BHCl$_2$ on Mo(321) by detailed balance with unit sticking on optB88-vdW//rev-vdW-DF2 (remark: the same calculation in rev-vdW-DF2 missed its lab check on binding energies; some starts fell apart, so it may be short-lived) -> log10(k$_{des}$/s⁻¹) at 200 °C -8.0, log10(k$_{des}$/s⁻¹) at 300 °C -3.6, log10(k$_{des}$/s⁻¹) at 400 °C -0.6